SiOCH model surface of methylated a-SiO2 (2.8 Si-CH3/nm², 1.4 OH/nm²), tricarbonyl(trimethylenemethane)ruthenium adsorbed on a full inhibitor layer of butylphosphonic acid (bound by BuPO3H2 + OH* → PC4H10O3* + H2O; 0.7 per nm²), A = 1.45 nm², P = 10 Pa by transition-state theory on ωB97M-V//r²SCAN+rVV10 (remark: not checked against measurements; one patch of a glass that a learned potential made; the slab may have a lower form; with estimated vibrations) -> log10 of the equilibrium fractional coverage by the intact molecule at 250 °C, ignoring reactions -8.2
interstitial H in a stack of orthorhombic Hf0.5Zr0.5O2 between TiN(111) electrodes with 5.6 more O per nm², within the electrode, d = 2.6 Å from interface 1, 6.3×10¹³ cm^-2 by DFT (PBEsol) (remark: one site in one model; the oxide holds a little charge at the Fermi level; only its sign was checked against measurements) -> electron injection barrier shift (positive = EWF increase) 0.02 eV
pristine (0001) facet of α-phase Al2O3, surface O atom (bonded to 2 Al, and to Mo of the adsorbate; 0.1 Å below the adsorbate-free surface's top heavy atom) beside the adsorbed product of the step MoCl5 → MoCl4* + Cl*, θ = 0.73 nm⁻² by PBEsol ΔSCF on r²SCAN+rVV10 geometries (remark: its lab check passed, but had no case like this; the product may have lower forms) -> binding energy Eb of the oxygen 1s level with respect to the vacuum level of the surface without adsorbates (calibrated to one measured line) 535.76 eV, O 1s binding energy shift relative to the substrate peak 0.29 eV
ZrO2 (P42/nmc), Sb on Zr's site by HSE06 hybrid DFT -> shortest Sb–O separation, defect charge +1 1.93 Å, off-center displacement of Sb (charge state +1) 0.24 Å, shortest Sb–O separation, defect charge -1 2.21 Å, off-center displacement of Sb (charge state -1) 0.03 Å
RuO4 on unpassivated, bare Ta(110), coverage 0.81 per nm², reacted: split into RuO (on Ta) and 3 × O (on Ta), 3 Ru-O bonds opened by rev-vdW-DF2 (remark: the same calculation in r2SCAN+rVV10 missed its lab check) -> adsorption energy of the reacted state relative to the gas-phase molecule (negative if exothermic) -15.06 eV
surface reaction SiH2I(a) → SiHI(a) + H(a) on the Si termination of hexagonal MoSi2(10-11) by harmonic transition-state theory on rev-vdW-DF2 (remark: this method missed its lab check on barriers; the surface itself rearranges; no saddle, as the path falls straight to the products) -> log₁₀ of the forward rate constant kf (s⁻¹) at 200 °C 11.9, log₁₀ of the forward rate constant kf (s⁻¹) at 300 °C 12.0, log₁₀ of the forward rate constant kf (s⁻¹) at 400 °C 12.0, base-10 logarithm of the per-site reverse rate constant in s⁻¹ at 300 °C and unit coverages 7.7
Sb_i in a-SiN:H ([H] = 20 at.%), q = 0 e, averaged over the simulation cells by DD-PBE0 on r²SCAN geometries (remark: not checked against measurements; the glass is a bond-switching model; a lower path may be missing) -> overall barrier to travel 10 Å from the most stable position 3.98 eV
gaseous ZrF3(C2H4), name: (ethylene)trifluorozirconium by ωB97M-V//ωB97X-D3(BJ) (remark: not checked against measurements) -> adiabatic ionization potential 7.06 eV
GaNiY (Pnma), r2SCAN-relaxed structure, b < a < c by r2SCAN meta-GGA -> ballistic conductance per unit area across the (111) plane 0.505 ×10¹⁵ S/m²
gaseous C6F12O⁺, doublet, cation of: perfluoro(2-methyl-3-pentanone) by ωB97X-D3(BJ) -> highest Hirshfeld spin population among the fluorine atoms 0.06, lowest integrated spin density on a single C atom (Hirshfeld partitioning) 0.01, highest Hirshfeld spin population among the carbon atoms 0.14, Hirshfeld spin population on the O atom 0.43
Cp adlayer on silicon-terminated Mo3Si(110), surface cell area 1.35 nm² by rev-vdW-DF2 -> work function Φ at 3.0 nm⁻² 4.09 eV, average Bader charge per adsorbate at a coverage of 3.0 nm⁻² -0.55 e, work function Φ at 3.7 nm⁻² 3.99 eV, average Bader charge per adsorbate at a coverage of 3.7 nm⁻² -0.91 e, work function Φ at 4.4 nm⁻² 3.88 eV, average Bader charge per adsorbate at a coverage of 4.4 nm⁻² -0.86 e
Ir(111) with 1.0 Cl per nm² on its terrace, etch step *IrCl2 + *Cl → IrCl3(g) (the Ir is an adatom, and takes Cl from the terrace), 1.02 nm² cell by RPBE//r²SCAN+rVV10 (remark: not checked against measurements; other bonds change too; the open-shell product is less sure) -> reaction energy of the product desorption step 2.23 eV, desorption energy of the gaseous product relative to its most stable adsorbed state found 2.80 eV
H/Si(100)-(2×1) (1 H per dimer atom) vs a-SiO2 (OH density 4.1 nm⁻²), initial uptake of dicarbonyl(cyclopentadienyl)(ethyl)ruthenium with no inhibitor, gas-phase precursor at a pressure of 10 Pa by transition-state theory on ωB97M-V//r²SCAN+rVV10 (no better than guessing on published processes) (remark: r2SCAN+rVV10 missed its lab check on sticking probabilities; first steps on ideal surfaces, not a film's selectivity; one patch of a glass that a learned potential made; the slab has a lower form; this approach missed its lab check on selectivity; uptake on SiO2 is rough) -> base-10 logarithm of the ratio of uptake rates on H-passivated Si versus SiO2 at 150 °C -17.8, base-10 logarithm of the ratio of uptake rates on H-passivated Si versus SiO2 at 250 °C -14.2, base-10 logarithm of the ratio of uptake rates on H-passivated Si versus SiO2 at 350 °C -11.8
otherwise Br-terminated Si(001)-(2×1), reaction Ge2H6(g) → GeH3* + GeH3* (dissociative adsorption) at the two atoms of one dimer (bare Si and bare Si), 2.36 nm² surface cell by transition-state theory on r²SCAN+rVV10 (remark: this method missed its lab check on barriers; a lower path may exist) -> log10 k (s⁻¹) for barrier crossing from the adsorbed state, 800 °C 9.1, log10 k (s⁻¹) for barrier crossing from the adsorbed state, 1000 °C 9.6
bimolecular surface step from Al(N(CH3)2)3* + TaBr5* to Al(N(CH3)2)3Br* + TaBr4* on Al3Ta(110) terminated by Al atoms by rev-vdW-DF2 (remark: this method puts whole depositions too far uphill) -> reaction energy for separately adsorbed reactants and products -0.78 eV
the aqueous reaction H2SO4 + Al(OH)2(OAl(OH)2(H2O))(H2O) → S(O)2(OH)(OAl(OH)2(H2O)) + Al(OH)3(H2O), undissociated molecules at 1 mol/L in pure water, no explicit solvent by ωB97M-V/C-PCM//B3LYP-D4 (remark: checked against only a few measurements) -> ΔrG(25 °C) 12.4 kJ/mol
HF/β-Si3N4(10-10) (6.8 molecules nm⁻² adsorbed on the clean surface), removal of one surface atom as SiF4(g), 1.32 nm² surface cell by rev-vdW-DF2//r²SCAN+rVV10 (remark: not checked against measurements; a rebuilt layer, which a real surface needn't reach; an upper bound) -> energy of removal at the most favourable site found, using surface ligands where any are needed 5.18 eV
InGaZnO4 with an amorphous structure, Zn atom (neighbours O at 1.86 and 1.92 Å; nearest metal Ga at 2.70 Å; 1.83 Å from the defect) with the most spin in its sphere at an O vacancy (charge +1; the missing O was bonded to 1 Ga and 2 Zn; nearest metals Zn at 1.8 Å, Ga at 1.8 Å, Zn at 2.3 Å, Zn at 2.6 Å and Zn at 3.2 Å) by HSE06 on r²SCAN geometries (remark: a learned potential made the glass; it may ionize in a larger cell; this form is never the stable one in HSE06) -> integrated s spin density within the atom's PAW sphere 0.077 electrons, p-projected spin density integrated over the atomic PAW sphere 0.058 electrons, d component of the site-projected spin magnetisation (PAW sphere) 0.010 electrons
an isolated pair of neutral Cu and Zr atoms, lowest electronic state found by scalar-relativistic r²SCAN -> E_HOMO at R = 1.2 Å -3.96 eV, E_HOMO at R = 1.3 Å -3.86 eV, E_HOMO at R = 1.4 Å -3.73 eV, E_HOMO at R = 1.5 Å -3.57 eV, E_HOMO at R = 1.6 Å -3.43 eV, E_HOMO at R = 1.8 Å -3.72 eV
aqueous Si etch reaction in which water assisted by NH2(CH2)2NH2 splits the Si-Si bond of the model cluster Si(SiH3)2(OH)-SiH3, extra explicit waters: 3, etchant: 1 M, mechanism: associative by ωB97M-V/SMD//B3LYP-D4 (remark: this method missed its lab check) -> electronic energy of the pre-reaction complex with respect to the separated reactants -58.4 kJ/mol, electronic energy of the first transition state (Si–O bond formation with hydrogen transfer) with respect to the isolated reactants -15.1 kJ/mol, relative electronic energy of the first intermediate (adduct, separated reactants = 0) -38.0 kJ/mol, electronic energy of the second transition state relative to the separated reactants (Si-Si breaks and H transfer) -14.7 kJ/mol, Eel(INT2, bond cleaved, new group on the center) − Eel(separated reactants) -40.6 kJ/mol, third-step (H transfer) transition-state electronic energy relative to the reactants at infinite separation -19.3 kJ/mol
the reaction SiHF* → SiF* + H* on Si/Ti-terminated Ti5Si3(0001) by rev-vdW-DF2 (remark: this method missed its lab check; the program warned about an electronic state; the barrier may be too low, as DFT didn't follow the whole path) -> activation energy from the adsorbed reactant 0.72 eV
bare TiN(100) versus amorphous SiO2 with 4.1 OH per nm², initial uptake of bis(ethylbenzene)molybdenum after the inhibitor acetic acid (100 Pa; a full layer wherever it stays), precursor at 10 Pa by transition-state theory on rev-vdW-DF2//r²SCAN+rVV10 (no better than guessing on published processes) (remark: this method missed its lab check on sticking probabilities; first steps on ideal surfaces, not a film's selectivity; one patch of a glass that a learned potential made; the slab has a lower form; this approach missed its lab check on selectivity; uptake on SiO2 is rough; uptake on TiN(100) is rough) -> orders of magnitude in uptake-rate ratio, TiN(100) over SiO2, at 150 °C -20.2
H/4H-SiC(0001) (one H on every first-layer Si), reaction Mo(CO)6 → Mo(CO)5* + CO, 0.98 nm² supercell by optB88-vdW//r²SCAN+rVV10 (remark: not checked against measurements; on the hexagonally stacked one of this polytype's two terraces) -> final-state energy with products adsorbed, relative to reactants at infinite separation 0.58 eV, ΔE_rxn (separated reactants → separated products) 0.79 eV, byproduct desorption energy, E_des 0.21 eV
polar orthorhombic (Pca21) ZrO2 with Ti on 6.25% of the cation sites, (111) film, -2% biaxial strain, one Zr30Ti2O64 SQS by DFT (PBEsol) (remark: not checked against measurements) -> εr^S (static, mean) 26.6, out-of-plane static dielectric constant at fixed strain 28.2, average high-frequency dielectric constant ε∞ 5.66, static relative permittivity εr along the long axis a at constant strain 23.0, clamped static relative permittivity along b 28.7, clamped static relative permittivity along the polar axis c 28.1